Computed values

## Ru-site Cl at the commensurate RuAl(110)/TiN(111) heterointerface, N-terminated on the TiN side, areal solute density 1/1.64 nm⁻², commensurate 13:21 surface cells, θ = 11.3°, ε(TiN) = 1.7%, -1.2%
RPBE results
remark: not checked against measurements; an idealized interface, with no sites tried inside the TiN
energy of the solute at its most stable segregation site minus that on a substitutional site in bulk RuAl: -1.79 eV

## Co substituting for Ru at the metastable form of the coincidence interface of RuAl(110) with O-terminated α-quartz SiO2(0001), substituting on the most open Ru site, one solute atom per 1.26 nm², matched at 10:6 surface cells, rotated by 0°, SiO2 strained by 1.1% and -1%
r2SCAN meta-GGA results
remark: not checked against measurements; an idealized interface, with no sites tried inside the SiO2; the partner has distorted; the clean interface may be only metastable; the host has moments that may be an artifact; the interface was relaxed in a higher electronic state
E_seg relative to a substitutional site in bulk RuAl (negative if bound): -1.18 eV

## Si substituting for Al at the coincidence interface of RuAl(110) with Si-terminated 3C-SiC(111), solute replacing Al, d = 1.4 Å from the interface plane, solute density 1/1.64 nm⁻², coincidence cell 13:20, twist 16.1°, ε(SiC) = 0.8%, -1.3%
r2SCAN meta-GGA results
remark: not checked against measurements; an idealized interface, with no sites tried inside the SiC; the host has moments that may be an artifact
E_seg relative to a substitutional site in bulk RuAl (negative if bound): -0.19 eV

## Si substituting for Ru at the Σ9 (221)[1-10] symmetric tilt grain boundary in CsCl-type RuAl, one solute atom per 0.80 nm²
RPBE results
remark: not checked against measurements
energy of the solute at its most stable segregation site minus that on a substitutional site in bulk RuAl: -1.44 eV

## Cl incorporated on an interfacial Al lattice site in a commensurate RuAl(110)/Ti(0001) heterostructure, one impurity atom per 1.26 nm², near-coincidence match of 10:18 surface cells, in-plane rotation 5.3°, misfit accommodated by straining the titanium -2.2% and -4.2%
DFT (PBEsol) results
remark: not checked against measurements; an idealized interface, with no sites tried inside the Ti
energy of the solute at its most stable segregation site minus that on a substitutional site in bulk RuAl: -1.15 eV

## Cl substituting for Al at the coincidence interface of RuAl(110) with Ta-terminated WC-type TaN(0001), one solute atom per 1.51 nm², matched at 6:10 surface cells, rotated by 24.7°, TaN strained by 1.6% and -0.5%
RPBE results
remark: not checked against measurements; an idealized interface, with no sites tried inside the TaN
energy of the solute at its most stable segregation site minus that on a substitutional site in bulk RuAl: -1.44 eV